r2SCAN predicts that Nd$_{2}$O$_{2}$(CN$_{2}$) in P$\bar{3}$m1, no. 164 has a theoretical density of 5.45 g/cm^3 and an E$_{compound}$ − E$_{competing}$ phases of -70 meV atom⁻¹.
r2SCAN gives HfSnO$_{4}$ in Pnc2, no. 30 a mean atomic volume of 12.1 Å³ per atom.
r2SCAN+rVV10 predicts that Na$_{2}$CoIrS$_{4}$(01$\bar{1}$5) surface in R$\bar{3}$m, no. 166 (no spin) (remark: may be polar) has a surface energy of 0.89 J m-2.
PET-MAD (on structures that it relaxed, not DFT) gives the (103) surface plane of DyNi₂Ge₂ in I4/mmm an activation energy for dissociative chemisorption of N$_{2}$(g) (ML potential energies and geometries) of 2.25 eV and a ΔE‡(N$_{2}$* dissociation, MLIP//MLIP) of 2.67 eV.
band alignment in G0W0 (on r2SCAN's bands) predicts that the (401) surface of Li8HgCd3Cl16 in Pmmm has a G0W0 ionization potential of 8.54 eV and an EA (G0W0, most stable surface) of 3.15 eV.
Quantum ESPRESSO (PBE, charged gate) predicts that H|Si2Ge1|H at +1% strain with 24.5×10¹² holes per cm² has an electric-field-induced change in E$_{g}$ of -95 meV.
VASP (PBEsol with hybrid band edges) gives diamond (C) with 10^19 cm⁻³ of beryllium incorporated during growth at 1100 °C (remark: an upper limit) a base-10 logarithm of the equilibrium solubility in cm⁻³ of 10.00.
r2SCAN+rVV10 gives In$_{2}$ZrI$_{6}$ in P2$_{1}$/c, no. 14 a net magnetization of 0.00 μB per atom.